free-standing Janus MoSSe ML (2H) containing P at one S site by HSE06 → stable charge state at midgap Fermi level -1 e, most positive stable charge state 0.00 e, lowest thermodynamically stable charge state -1 e
adsorbed RuO2 on Ru(0001) with preadsorbed C at 3.9 atoms/nm², A = 1.02 nm² by rev-vdW-DF2 (remark: the search may have missed a lower arrangement of the layer) → minimum Ru-Ru bond length between adsorbate and surface 2.57 Å, shortest interfacial O–Ru bond, adsorbate O to surface Ru 2.05 Å, d_max(Ru-O) within the adsorbate 1.99 Å
gaseous MnH2⁺, quintet, rearranged, cation of: manganese dihydride by ωB97X-D3(BJ) → zero-point energy EZP 0.343 eV
SiHOCH(CH2N(CH3)2)(CH3)* → SiOCH(CH2N(CH3)2)(CH3)* + H* on the Ni(111) surface by optB88-vdW//rev-vdW-DF2 (remark: the same calculation in rev-vdW-DF2 missed its lab check) → energy barrier for the surface reaction from the adsorbed initial state 0.06 eV
gas-phase ion-pair formation e⁻ + BCl(OtBu) → BCl⁻ + OtBu⁺ (rearranged) + e⁻ by B2GP-PLYP-D3(BJ)//ωB97X-D3(BJ) (remark: not checked against measurements) → thermochemical reaction threshold ΔE(0 K) 10.24 eV
gaseous bis(1-dimethylamino-2-methyl-2-propoxo)germanium (Ge(dmamp)2), C atom (bonded to O and 3 C; C-O 1.41 Å, C-C 1.53 to 1.56 Å), one molecule in free space by r2SCAN ΔSCF on r2SCAN+rVV10 geometries → C 1s photoelectron peak position on a vacuum-referenced binding-energy scale calibrated with one experimental line 291.27 eV, C 1s CLS relative to C coordinated to 4 H in an isolated CH4 molecule 0.43 eV, C 1s binding-energy shift excluding final-state relaxation, relative to C coordinated to 4 H in gaseous CH4 1.85 eV, screening contribution to the C 1s binding energy shift with respect to C bound to 4 H atoms in gaseous CH4 -1.42 eV
gaseous Ga(OH), name: hydroxogallium by ωB97X-D3(BJ) → gallium–oxygen distance 1.810 Å
180° domain boundary on (10-10) in wurtzite Al0.667Ca0.167Si0.167N, zigzag inversion domain boundary (IDB*), single random configuration of 216 sites by HSE06 on r2SCAN+rVV10 geometries (remark: not checked against measurements; a lower form on the path isn't counted) → EDW 150 mJ/m², mean ΔEDW,mig (flat wall, single step) 505 mJ/m²
Cl-covered Pt(110) at a coverage of 9.2 Cl atoms/nm², starting from the clean surface, reaction Cl(g) → Cl(surface), cell area 0.87 nm² by rev-vdW-DF2//r2SCAN+rVV10 (remark: r2SCAN+rVV10 missed its lab check; its electronic state is in doubt; r2SCAN+rVV10's magnetism here may be an artefact) → mean differential reaction energy over the range from zero to this coverage -2.98 eV
CH4 on clean Cu2O(111), 0.81 intact molecules per nm² by r2SCAN+rVV10 (remark: distant slab atoms move, so it may depend on the cell's size; the surface is metastable, as it has a lower form) → adsorbate charge state from Bader charge analysis (net charge, electron gain negative) 0.04 e, vacuum-level change caused by the adsorbate -0.55 eV
a-InGaZnO4, Ga atom (bonded to 4 O at 1.82 to 1.88 Å) (the higher in coupling of 2 such), pristine structure from quench run 1 by HSE06 on r2SCAN geometries (remark: such values missed their lab check; a learned potential made the glass) → gallium-71 quadrupolar coupling C_Q 14.8 MHz
metal-ferroelectric-metal stack of (001)-oriented P4mm PbZr0.5Ti0.5O3 and Cu(001) electrodes at zero bias, 17 cation planes thick, ending in (Zr,Ti)O2, ordered alloy, fcc Cu strained to fit the film, abrupt single-domain model by r2SCAN+rVV10 (remark: the same calculation in HSE06 missed its lab check) → conduction-band offset from the electrode Fermi level (P away from the interface) 1.40 eV, n-type Schottky barrier with polarisation pointing towards the interface 0.32 eV, Φp (P pointing away from the interface) 1.41 eV, Φp (P pointing toward the interface) 2.50 eV
CH3C(CH3)CH3(a) → CH3C(CH2)CH3(a) + H(a) on the (110) face of CsCl-prototype RuSi terminated by both Ru and Si by rev-vdW-DF2 (remark: this method missed its lab check) → energy barrier for the surface reaction from the adsorbed initial state 0.50 eV
isolated neutral B–S diatomic system, lowest state found, referenced to the free atoms by scalar-relativistic CCSD(T) (remark: not checked against measurements) → interatomic potential energy U(r) at r = 0.3 Å 882.6 eV, interatomic potential energy U(r) at r = 0.35 Å 615.5 eV, interatomic potential energy U(r) at r = 0.4 Å 438.6 eV, interatomic potential energy U(r) at r = 0.45 Å 319.8 eV, interatomic potential energy U(r) at r = 0.5 Å 238.8 eV, interatomic potential energy U(r) at r = 0.6 Å 142.6 eV
bare a-HfO2, etch step *HfF3 + HF(g) → *HfF3-F + H (on 1 O) (HF splitting its H-F bond; once the site has reacted with 3 HF), cell area 1.19 nm² by RPBE//r2SCAN+rVV10 (remark: not checked against measurements; a higher saddle may lie on the way; a lower path may exist; one patch of a glass that a learned potential made; other bonds change too; the product isn't quite the equation's) → energy barrier for the back reaction 0.45 eV
tricarbonyl(1,3-cyclohexadiene)ruthenium adsorbed on Si(100)-(2×1), with one OH and one H on each dimer, and every OH on the same side of the row, 0.85 intact molecules per nm² by r2SCAN+rVV10 → surface distortion energy 0.10 eV, adsorbate strain energy (distortion/interaction analysis) 0.01 eV, interaction energy (E_int) of the distorted fragments, adsorbate and surface -0.74 eV, non-local van der Waals contribution to the adsorption energy -0.41 eV
alpha-Al2O3 (R-3c), C on O's site next to interstitial Cu, charge -1, C1 symmetry by r2SCAN → average distance between the defect C atom and 3 neighboring Al atoms 1.887 Å, net spin magnetic moment 0 Bohr magnetons
rhombohedral yttrium oxide fluoride, yttrium-site titanium by r2SCAN (remark: the spin is unsure) → N_unpaired (q = +1) 0.0, N_unpaired (q = 0) 1, N_unpaired (q = -1) 2, local magnetic moment on the Ti atom in charge state 0, within its PAW sphere 0.91 Bohr magnetons, local magnetic moment on the Ti atom in charge state -1, within its PAW sphere 1.68 Bohr magnetons
the second transition state in the aqueous cleavage of the In-O bond of [In(OH)3-OSi(OH)3]⁻ (a cluster model of a silicate of In) by H2O2 (keeping its O-O bond), 3 further explicit waters, etchant at 1 mol/L, a path on which the metal first binds the new group; at this point: 2 H transfers by B3LYP-D4/C-PCM → In–O distance to the leaving group 2.212 Å, imaginary frequency (absolute value) 726 1/cm
tantalum trialuminide (I4/mmm), vacant tantalum site, D0₂₂ phase by r2SCAN + transition-state theory with r2SCAN vibrations (remark: this method missed its lab check on diffusion in compounds; a lower path may exist) → log10 D_defect (cm²/s) at 300 °C, in-plane (⊥ c) -39.5
zinc-blende SiGe (F-43m), complex of a vacant silicon site and silicon-site boron, an ordered alloy, charge 0, spin 1/2, about Cs symmetry, nucleus: Ge with 4 Si at 2.40 to 2.41 Å, 4.0 Å from the atom with the most spin, mean of 2 alike by HSE06 → integrated spin magnetization in the atom's Voronoi volume 0.035 electrons, atomic s spin population ρs (PAW sphere) 0.003 electrons, Np↑ − Np↓ in the atom's PAW sphere 0.019 electrons, integrated d spin density inside the atomic PAW sphere 0.001 electrons
amorphous mixed oxide of indium, gallium and zinc in the atomic proportions 2:2:1, O atom (bonded to 2 In, 1 Ga and 1 Zn; 2.77 Å from the defect) at interstitial H (charge -1; as H on metal; nearest metals In at 1.8 Å, In at 2.0 Å, Ga at 2.8 Å, In at 3.1 Å and Zn at 3.2 Å) by r2SCAN (remark: not checked against measurements; a learned potential made the glass; usually not the lowest form at this charge; without the cell's charged background, about 0.2 eV higher per unit of positive charge; with the core hole its sign may differ) → initial-state O 1s core-level shift (CLS) from the mean O binding energy in the defect-free film 0.28 eV, O 1s binding energy shift in the initial-state approximation, relative to the same atom without the defect -0.34 eV
bare TiN(100) slab, reaction AlHMe2 → C2H6Al* + H* (by C-H scission, on the surface's metal atoms; AlHMe2 = hydridodimethylaluminium), supercell area of 1.16 nm² by optB88-vdW//r2SCAN+rVV10 (remark: r2SCAN+rVV10 missed its lab check on barriers) → activation barrier from the adsorbed state 1.84 eV, apparent activation energy relative to the separated reactants -0.47 eV
non-crystalline In-Zn oxide of metal composition In:Zn = 2:1, O atom (bonded to 3 In and 1 Zn; 2.61 Å from the defect) at an O vacancy (charge 0; the missing O was bonded to 3 In and 1 Zn; nearest metals In at 1.7 Å, Zn at 1.8 Å, In at 2.2 Å, In at 3.0 Å and In at 3.3 Å) by r2SCAN (remark: not checked against measurements; a learned potential made the glass; it may ionize in a larger cell; with the core hole its sign may differ) → initial-state O 1s core-level shift (CLS) from the mean O binding energy in the defect-free film 0.54 eV, O 1s binding energy shift in the initial-state approximation, relative to the same atom without the defect 0.14 eV
tetragonal (P42/nmc) HfO2 with Si on 6.25% of the cation sites, the dopants occupying adjacent cation planes in turn, normal to the b axis of the polar phase, no applied stress or strain, modeled with a Hf30Si2O64 cell by r2SCAN+rVV10 → effective coordination of Si atoms 4.0, mean interatomic distance from Si to its bonded neighbors 1.666 Å, effective coordination of Hf atoms 6.6, mean interatomic distance from Hf to its bonded neighbors 2.134 Å, effective coordination of O atoms 3.0, mean interatomic distance from O to its bonded neighbors 2.071 Å
the aqueous cleavage of the Si-N bond of Si(NH2)3-NHSi(NH2)3 (a cluster model of silicon nitride) by H3PO4, 3 further explicit waters, etchant at 1 mol/L, associative path by ωB97M-V/C-PCM//B3LYP-D4 (remark: this method missed its lab check) → ΔGPC relative to isolated reactants (T = 25 °C) -85.4 kJ mol⁻¹
non-crystalline Ga-Zn oxide of metal composition Ga:Zn = 1:1, Ga atom (bonded to 4 O at 1.81 to 1.89 Å) (the higher in coupling of 2 such), pristine structure from quench run 1 by r2SCAN with semicore states (remark: such values missed their lab check; a learned potential made the glass) → gallium-71 quadrupolar coupling C_Q 20.5 MHz
gas-phase dissociative electron attachment e⁻ + GeMe3(OPh) → GeMe3 + OPh⁻ by r2SCAN-D4//ωB97X-D3(BJ) (remark: not checked against measurements) → thermochemical reaction threshold ΔE(0 K) 0.98 eV
SiH2N(CH3)2(ads) → SiHN(CH3)2(ads) + H(ads) on Si-terminated CoSi2(111) by r2SCAN+rVV10//rev-vdW-DF2 (remark: not checked against measurements) → reaction energy with each species adsorbed separately -0.06 eV
boron monoarsenide (F-43m), intrinsic SF on (111), εxx = εyy = +2% with x and y in the plane, one per 47 Å in a periodic cell by HSE06 on r2SCAN geometries (remark: not checked against measurements) → theoretical energy gap Eg of the pristine crystal (no fault) 1.750 eV
a-Ga2O3, O atom (bonded to 3 Ga; 3.06 Å from the defect) at an O vacancy (charge 0; the missing O was bonded to 3 Ga; nearest metals Ga at 1.4 Å, Ga at 1.6 Å, Ga at 2.1 Å, Ga at 3.0 Å and Ga at 3.4 Å) by r2SCAN (remark: such values missed their lab check; a learned potential made the glass) → ¹⁷O C_Q 5.94 MHz, EFG tensor asymmetry 0.41
the gas-phase reaction RuCpEt(CO)2 + HF → RuEtF(CO)2 + CpH by transition-state theory on PBE0-D3(BJ) (remark: not checked against measurements; the saddle lies below the separated products; the barrier from the reactants' complex may be much higher) → lg(k′/s⁻¹) at 200 °C and 100 Pa coreactant partial pressure, pseudo-first-order -7.7, lg(k′/s⁻¹) at 300 °C and 100 Pa coreactant partial pressure, pseudo-first-order -6.0, lg(k′/s⁻¹) at 400 °C and 100 Pa coreactant partial pressure, pseudo-first-order -4.7